## Nb2N (diniobium nitride) [Pnnm]
r²SCAN results
C44: 137 GPa
C55: 126 GPa
C66: 151 GPa